Simulation summary

We ran optB88-vdW//rev-vdW-DF2 on the reaction 7 NiSi2(s) + Ni(CO)4(g) → 8 NiSi(s) + 2 SiO2(s) + 4 SiC(s) (remark: this method missed its lab check, putting depositions too far uphill) and found that its ZPE-uncorrected reaction energy (electronic energies only) is -15.77 eV, its Gibbs free energy change at 200 °C for gaseous reactants and products each at 1 bar is -13.82 eV, its Gibbs free energy change at 300 °C for gaseous reactants and products each at 1 bar is -13.42 eV and its Gibbs free energy change at 400 °C for gaseous reactants and products each at 1 bar is -13.03 eV.
When the reaction Rh(CH2CHCH2)(CO)2(g) + 17/2 O3(g) → Rh(s) + 5 CO2(g) + 2 H2(g) + 17/2 O2(g) + 1/2 H2O(g) is calculated with optB88-vdW//rev-vdW-DF2 (remark: this method missed its lab check, putting depositions too far uphill), the ZPE-uncorrected reaction energy (electronic energies only) is -29.95 eV, the Gibbs free energy change at 200 °C for gaseous reactants and products each at 1 bar is -34.04 eV, the Gibbs free energy change at 300 °C for gaseous reactants and products each at 1 bar is -34.86 eV and the Gibbs free energy change at 400 °C for gaseous reactants and products each at 1 bar is -35.67 eV.
When the reaction MoOCl3(g) + 8/3 SiH(CH3)3(g) → Mo(s) + 7/3 SiCl(CH3)3(g) + 1/3 SiCl2(g) + CO(g) + 17/6 H2(g) is calculated with r2SCAN+rVV10//rev-vdW-DF2 (remark: this method missed its lab check, putting depositions too far uphill), the ZPE-uncorrected reaction energy (electronic energies only) is 0.82 eV, the Gibbs free energy change at 200 °C for gaseous reactants and products each at 1 bar is -0.98 eV, the Gibbs free energy change at 300 °C for gaseous reactants and products each at 1 bar is -1.28 eV and the Gibbs free energy change at 400 °C for gaseous reactants and products each at 1 bar is -1.58 eV.
When the reaction 3 Rh(Me-amd)(CO)2(g) + 4 SiH4(g) → Rh3Si4(s) + 3 CH3NCCH2(g) + 3 HCN(g) + 6 CO(g) + 25/2 H2(g) (Me-amd: N,N'-dimethylacetamidinate) is calculated with r2SCAN+rVV10//rev-vdW-DF2 (remark: this method missed its lab check, putting depositions too far uphill), the ZPE-uncorrected reaction energy (electronic energies only) is 9.24 eV, the Gibbs free energy change at 200 °C for gaseous reactants and products each at 1 bar is -3.68 eV, the Gibbs free energy change at 300 °C for gaseous reactants and products each at 1 bar is -5.95 eV and the Gibbs free energy change at 400 °C for gaseous reactants and products each at 1 bar is -8.25 eV.
When the reaction Ta(CH3)3Cl2(g) + 4 [Al(CH3)2Cl]2(g) → Al3Ta(s) + 5 Al(CH3)Cl2(g) + 14 CH3(g) is calculated with r2SCAN+rVV10//rev-vdW-DF2 (remark: this method missed its lab check, putting depositions too far uphill), the ZPE-uncorrected reaction energy (electronic energies only) is 26.80 eV, the Gibbs free energy change at 200 °C for gaseous reactants and products each at 1 bar is 15.53 eV, the Gibbs free energy change at 300 °C for gaseous reactants and products each at 1 bar is 13.50 eV and the Gibbs free energy change at 400 °C for gaseous reactants and products each at 1 bar is 11.49 eV.
We ran r2SCAN+rVV10//rev-vdW-DF2 on the reaction Ru(CH3)Cp(CO)2(g) + 14 O3(g) → Ru(s) + 8 CO2(g) + 4 H2(g) + 14 O2(g) (remark: this method missed its lab check, putting depositions too far uphill) and found that its ZPE-uncorrected reaction energy (electronic energies only) is -53.25 eV, its Gibbs free energy change at 200 °C for gaseous reactants and products each at 1 bar is -60.58 eV, its Gibbs free energy change at 300 °C for gaseous reactants and products each at 1 bar is -62.02 eV and its Gibbs free energy change at 400 °C for gaseous reactants and products each at 1 bar is -63.44 eV.
When the reaction 10 TaN(s) + N2H4(g) → 2 Ta5N6(s) + 2 H2(g) is calculated with optB88-vdW//rev-vdW-DF2 (remark: not checked against measurements), the ZPE-uncorrected reaction energy (electronic energies only) is -2.19 eV, the Gibbs free energy change at 200 °C for gaseous reactants and products each at 1 bar is -3.28 eV, the Gibbs free energy change at 300 °C for gaseous reactants and products each at 1 bar is -3.40 eV and the Gibbs free energy change at 400 °C for gaseous reactants and products each at 1 bar is -3.52 eV.
When the reaction TiCpCl3(g) + 5/2 [AlCl3]2(g) + 15/2 H2(g) → Al3Ti(s) + AlCp(g) + AlCl3(g) + 15 HCl(g) is calculated with optB88-vdW//rev-vdW-DF2 (remark: this method missed its lab check, putting depositions too far uphill), the ZPE-uncorrected reaction energy (electronic energies only) is 20.45 eV, the Gibbs free energy change at 200 °C for gaseous reactants and products each at 1 bar is 16.03 eV, the Gibbs free energy change at 300 °C for gaseous reactants and products each at 1 bar is 15.14 eV and the Gibbs free energy change at 400 °C for gaseous reactants and products each at 1 bar is 14.26 eV.
We ran rev-vdW-DF2 on the reaction RuH2(PF3)4(g) + 1/2 [AlCl3]2(g) + 1/2 H2(g) → RuAl(s) + 4 PF3(g) + 3 HCl(g) (remark: this method missed its lab check, putting depositions too far uphill) and found that its ZPE-uncorrected reaction energy (electronic energies only) is 4.50 eV, its Gibbs free energy change at 200 °C for gaseous reactants and products each at 1 bar is 0.62 eV, its Gibbs free energy change at 300 °C for gaseous reactants and products each at 1 bar is -0.13 eV and its Gibbs free energy change at 400 °C for gaseous reactants and products each at 1 bar is -0.86 eV.
We ran rev-vdW-DF2 on the reaction Nb(CH3O)5(g) + 2 SiH3CH3(g) → NbSi2(s) + 5 HCHO(g) + 9/2 H2(g) + 2 CH4(g) (remark: this method missed its lab check, putting depositions too far uphill) and found that its ZPE-uncorrected reaction energy (electronic energies only) is 6.64 eV, its Gibbs free energy change at 200 °C for gaseous reactants and products each at 1 bar is 0.62 eV, its Gibbs free energy change at 300 °C for gaseous reactants and products each at 1 bar is -0.43 eV and its Gibbs free energy change at 400 °C for gaseous reactants and products each at 1 bar is -1.48 eV.
When the reaction 3/2 RuSi(s) + Ru(chd)(CO)3(g) → 3/2 SiO2(s) + 5/2 Ru(s) + 7 C(s) + 2 CH4(g) (chd: 1,3-cyclohexadiene) is calculated with RPBE//rev-vdW-DF2 (remark: this method missed its lab check, putting depositions too far uphill), the ZPE-uncorrected reaction energy (electronic energies only) is -6.86 eV, the Gibbs free energy change at 200 °C for gaseous reactants and products each at 1 bar is -6.77 eV, the Gibbs free energy change at 300 °C for gaseous reactants and products each at 1 bar is -6.74 eV and the Gibbs free energy change at 400 °C for gaseous reactants and products each at 1 bar is -6.70 eV.
We ran rev-vdW-DF2 on the reaction Ru(EtCp)2(g) + 1/2 Si2H6(g) → RuSi(s) + 2 cyclo[C(CHCH3)CHCHCHCH](g) + 5/2 H2(g) (remark: this method missed its lab check, putting depositions too far uphill) and found that its ZPE-uncorrected reaction energy (electronic energies only) is 0.99 eV, its Gibbs free energy change at 200 °C for gaseous reactants and products each at 1 bar is -1.45 eV, its Gibbs free energy change at 300 °C for gaseous reactants and products each at 1 bar is -1.88 eV and its Gibbs free energy change at 400 °C for gaseous reactants and products each at 1 bar is -2.31 eV.
We ran RPBE//rev-vdW-DF2 on the reaction Co(acac)2(g) + 2 SiH3N(CH3)2(g) → CoSi2(s) + 4 C2H2(g) + 2 HCN(g) + 4 CO(g) + 11 H2(g) (acac: acetylacetonate) (remark: this method missed its lab check, putting depositions too far uphill) and found that its ZPE-uncorrected reaction energy (electronic energies only) is 16.85 eV, its Gibbs free energy change at 200 °C for gaseous reactants and products each at 1 bar is 2.41 eV, its Gibbs free energy change at 300 °C for gaseous reactants and products each at 1 bar is -0.06 eV and its Gibbs free energy change at 400 °C for gaseous reactants and products each at 1 bar is -2.55 eV.
We ran optB88-vdW//rev-vdW-DF2 on the reaction 2 Ir(acac)(CO)2(g) + 11 AlH3(N(CH3)3)(g) → Ir2Al9(s) + 2 AlH2(acac)(g) + 11 N(CH3)3(g) + 4 CO(g) + 29/2 H2(g) (acac: acetylacetonate) (remark: this method missed its lab check, putting depositions too far uphill) and found that its ZPE-uncorrected reaction energy (electronic energies only) is -3.95 eV, its Gibbs free energy change at 200 °C for gaseous reactants and products each at 1 bar is -15.73 eV, its Gibbs free energy change at 300 °C for gaseous reactants and products each at 1 bar is -17.99 eV and its Gibbs free energy change at 400 °C for gaseous reactants and products each at 1 bar is -20.26 eV.
When the reaction TiCl4(g) + 9/2 SiH3Cl(g) → TiSi(s) + 3/2 SiHCl3(g) + 2 SiCl2(g) + 6 H2(g) is calculated with optB88-vdW//rev-vdW-DF2 (remark: this method missed its lab check, putting depositions too far uphill), the ZPE-uncorrected reaction energy (electronic energies only) is 2.77 eV, the Gibbs free energy change at 200 °C for gaseous reactants and products each at 1 bar is 0.39 eV, the Gibbs free energy change at 300 °C for gaseous reactants and products each at 1 bar is -0.04 eV and the Gibbs free energy change at 400 °C for gaseous reactants and products each at 1 bar is -0.49 eV.
When the reaction 2 RuCp2(g) + 3 SiH4(g) → Ru2Si3(s) + 2 CpH(g) + 5 C2H4(g) is calculated with optB88-vdW//rev-vdW-DF2 (remark: this method missed its lab check, putting depositions too far uphill), the ZPE-uncorrected reaction energy (electronic energies only) is -3.54 eV, the Gibbs free energy change at 200 °C for gaseous reactants and products each at 1 bar is -4.84 eV, the Gibbs free energy change at 300 °C for gaseous reactants and products each at 1 bar is -5.25 eV and the Gibbs free energy change at 400 °C for gaseous reactants and products each at 1 bar is -5.64 eV.
We ran r2SCAN+rVV10//rev-vdW-DF2 on the reaction Ir(CH2CHCH2)(CO)3(g) → Ir(s) + 13/4 C(s) + 3/2 CO2(g) + 5/4 CH4(g) (remark: this method missed its lab check, putting depositions too far uphill) and found that its ZPE-uncorrected reaction energy (electronic energies only) is -3.64 eV, its Gibbs free energy change at 200 °C for gaseous reactants and products each at 1 bar is -4.33 eV, its Gibbs free energy change at 300 °C for gaseous reactants and products each at 1 bar is -4.47 eV and its Gibbs free energy change at 400 °C for gaseous reactants and products each at 1 bar is -4.60 eV.
We ran optB88-vdW//rev-vdW-DF2 on the reaction 1/2 [IrCl3]2(g) + 3/14 Si3H8(g) → Ir(s) + 9/14 SiHCl3(g) + 15/14 HCl(g) (remark: this method missed its lab check, putting depositions too far uphill) and found that its ZPE-uncorrected reaction energy (electronic energies only) is -3.33 eV, its Gibbs free energy change at 200 °C for gaseous reactants and products each at 1 bar is -3.91 eV, its Gibbs free energy change at 300 °C for gaseous reactants and products each at 1 bar is -4.02 eV and its Gibbs free energy change at 400 °C for gaseous reactants and products each at 1 bar is -4.13 eV.
When WSi2 deposition via WO2Cl2(g) + 5 SiH2I2(g) → WSi2(s) + SiCl2(g) + 2 SiO(g) + 10 HI(g) is calculated with optB88-vdW//rev-vdW-DF2 (remark: this method missed its lab check, putting depositions too far uphill), the ZPE-uncorrected reaction energy (electronic energies only) is 9.25 eV, the Gibbs free energy change at 200 °C for gaseous reactants and products each at 1 bar is 4.50 eV, the Gibbs free energy change at 300 °C for gaseous reactants and products each at 1 bar is 3.62 eV and the Gibbs free energy change at 400 °C for gaseous reactants and products each at 1 bar is 2.74 eV.
We ran RPBE//rev-vdW-DF2 on the reaction CoH(PF3)4(g) + SiH3N(CH3)2(g) → CoSi(s) + 4 PF3(g) + CH3NCH2(g) + 5/2 H2(g) (remark: this method missed its lab check, putting depositions too far uphill) and found that its ZPE-uncorrected reaction energy (electronic energies only) is 1.52 eV, its Gibbs free energy change at 200 °C for gaseous reactants and products each at 1 bar is -2.75 eV, its Gibbs free energy change at 300 °C for gaseous reactants and products each at 1 bar is -3.53 eV and its Gibbs free energy change at 400 °C for gaseous reactants and products each at 1 bar is -4.30 eV.
We ran rev-vdW-DF2 on the reaction MoCl5(g) + 2 SiCl4(g) + 13/2 H2(g) → MoSi2(s) + 13 HCl(g) (remark: this method missed its lab check, putting depositions too far uphill) and found that its ZPE-uncorrected reaction energy (electronic energies only) is 5.17 eV, its Gibbs free energy change at 200 °C for gaseous reactants and products each at 1 bar is 2.63 eV, its Gibbs free energy change at 300 °C for gaseous reactants and products each at 1 bar is 2.09 eV and its Gibbs free energy change at 400 °C for gaseous reactants and products each at 1 bar is 1.56 eV.
We ran r2SCAN+rVV10//rev-vdW-DF2 on the reaction TaBr5(g) + 9 SiH2I2(g) → TaSi2(s) + 9/2 SiI4(g) + 5/2 SiBr2(g) + 9 H2(g) (remark: this method missed its lab check, putting depositions too far uphill) and found that its ZPE-uncorrected reaction energy (electronic energies only) is 2.72 eV, its Gibbs free energy change at 200 °C for gaseous reactants and products each at 1 bar is -0.35 eV, its Gibbs free energy change at 300 °C for gaseous reactants and products each at 1 bar is -0.91 eV and its Gibbs free energy change at 400 °C for gaseous reactants and products each at 1 bar is -1.49 eV.
When the reaction 2 Al(CH3CH(CH2)CH3)3(g) + Ni(acac)2(g) → Ni(s) + 2 Al(CH3CH(CH2)CH3)2(acac)(g) + 2 CH3C(CH2)CH3(g) + H2(g) (acac: acetylacetonate) is calculated with rev-vdW-DF2 (remark: this method missed its lab check, putting depositions too far uphill), the ZPE-uncorrected reaction energy (electronic energies only) is -3.08 eV, the Gibbs free energy change at 200 °C for gaseous reactants and products each at 1 bar is -4.65 eV, the Gibbs free energy change at 300 °C for gaseous reactants and products each at 1 bar is -4.92 eV and the Gibbs free energy change at 400 °C for gaseous reactants and products each at 1 bar is -5.20 eV.
When the reaction 3 Mo(CO)6(g) + SiH3N(CH3)2(g) → Mo3Si(s) + CH3NCH2(g) + 18 CO(g) + 2 H2(g) is calculated with r2SCAN+rVV10//rev-vdW-DF2 (remark: this method missed its lab check, putting depositions too far uphill), the ZPE-uncorrected reaction energy (electronic energies only) is 15.87 eV, the Gibbs free energy change at 200 °C for gaseous reactants and products each at 1 bar is 3.25 eV, the Gibbs free energy change at 300 °C for gaseous reactants and products each at 1 bar is 0.88 eV and the Gibbs free energy change at 400 °C for gaseous reactants and products each at 1 bar is -1.47 eV.